{"formula": "AlAuInSc", "sg": "#47", "xc": "HSE06", "bulk elastic modulus [GPa]": 94}
{"formula": "BaS3Zr", "sg": "#65", "xc": "PBEsol", "volume per atom [A^3/atom]": 24.5}